Calculated properties

When monoclinic Cs2CrH4F10 [P2_1/c] is calculated with r²SCAN+U, the opposite-spin valence band edge below the VBM is 1.54 eV and the opposite-spin CBM relative to the overall CBM is 1.46 eV.

When triclinic C20H20MnN6O10 [P-1] is calculated with r²SCAN+rVV10, the opposite-spin valence band edge below the VBM is 1.40 eV and the opposite-spin CBM relative to the overall CBM is 0.00 eV.

We ran r²SCAN on triclinic V3Sb(PO4)6 [P1] and found that its opposite-spin valence band edge below the VBM is 1.58 eV and its opposite-spin CBM relative to the overall CBM is 0.43 eV.

We ran r²SCAN+U on NaBaCrF6 [P312] and found that its opposite-spin valence band edge below the VBM is 2.31 eV and its opposite-spin CBM relative to the overall CBM is 0.89 eV.

We ran r²SCAN+U on monoclinic Rb3K2PuO6 [C2/m] and found that its opposite-spin valence band edge below the VBM is 0.05 eV and its opposite-spin CBM relative to the overall CBM is 0.25 eV.

When orthorhombic LaNpF6 [Amm2] is calculated with r²SCAN+U, the opposite-spin valence band edge below the VBM is 4.21 eV and the opposite-spin CBM relative to the overall CBM is 0.01 eV.

When orthorhombic iron(III) tantalate (FeTaO4) [Cmm2] is calculated with r²SCAN+U, the opposite-spin valence band edge below the VBM is 0.05 eV and the opposite-spin CBM relative to the overall CBM is 0.29 eV.

We ran r²SCAN+U on LiTlPuCl6 [P-31c] and found that its opposite-spin valence band edge below the VBM is 0.02 eV and its opposite-spin CBM relative to the overall CBM is 1.09 eV.

When C6H4CuN4O2 [P212121] is calculated with r²SCAN+rVV10, the opposite-spin valence band edge below the VBM is 0.21 eV and the opposite-spin CBM relative to the overall CBM is 1.51 eV.

We ran r²SCAN+rVV10 on monoclinic Cs2Y2PaSe6 [C2/m] and found that its opposite-spin valence band edge below the VBM is 1.74 eV and its opposite-spin CBM relative to the overall CBM is 0.10 eV.

When monoclinic C14H12CuN6NiO2 [C2/c] is calculated with r²SCAN+rVV10, the opposite-spin valence band edge below the VBM is 0.00 eV and the opposite-spin CBM relative to the overall CBM is 0.64 eV.

We ran r²SCAN+U on Tl2CaFe3F12 [C2/m] and found that its opposite-spin valence band edge below the VBM is 1.75 eV and its opposite-spin CBM relative to the overall CBM is 0.01 eV.